First-principles data

According to PBEsol on HSE06 geometries, Au on Si's site next to interstitial Mn in diamond cubic Si (Fd-3m) (charge 0, spin 2, about Cs symmetry, nucleus: Au with 4 Si at 2.33 to 2.47 Å and 1 Mn at 2.54 Å, part of the defect, 2.54 Å from the atom with the most spin) (remark: transition-metal guests' couplings missed their lab check; sensitive to the k-mesh; rough, as it's sensitive to the k-mesh; the orbital term is left out, and may be large) has an isotropic ¹⁹⁷Au hyperfine coupling a of 10.3 MHz and an axial ¹⁹⁷Au hyperfine coupling b (A∥ = a + 2b) of -2.18 MHz.